DFT results

ordered Sn0.2Ge0.1Si0.7 (Imm2, no. 44), neutral silicon vacancy (VSi) (site 3 of 7), 30-atom cell, from the pure elements by r²SCAN => formation energy 1.8 eV
PbSiGe2 (R3m, no. 160), neutral germanium vacancy (VGe) (next to 3 Pb and 1 Si), 28-atom cell, from the pure elements by PBEsol => formation energy 0.1 eV
GeSiO4 (Pc), neutral Ge-on-Si antisite, 24-atom cell, from the pure elements by PBE+D3 (remark: doubtful: it includes the strain energy of another functional's geometry) => formation energy 3.4 eV
MgGeN2 (P3m1, no. 156), neutral nitrogen vacancy (VN) (next to 1 Ge), 36-atom cell, from the pure elements by PBEsol => formation energy 1.7 eV
ordered Sn0.2Ge0.8S0.2Te0.8 (P1, no. 1), neutral hydrogen at an interstitial site (H(i)), 30-atom cell, from the pure elements by rVV10 => formation energy 1.2 eV
SnGeSiN4 (Pm, no. 6), neutral tin-on-germanium antisite defect (SnGe) (site 1 of 2), 28-atom cell, from the pure elements by PBEsol (remark: doubtful: it includes the strain energy of another functional's geometry) => formation energy 1.4 eV
Sr5Si2Se (P4/mmm, no. 123), neutral selenium-on-silicon antisite defect (SeSi), 32-atom cell, from the pure elements by PBEsol => formation energy -3.5 eV
ordered W0.5Mo0.5Se2 (P-6m2, no. 187), neutral selenium vacancy (VSe) (next to 3 W), 24-atom cell, from the pure elements by r2SCAN+D3(BJ) => formation energy 3.3 eV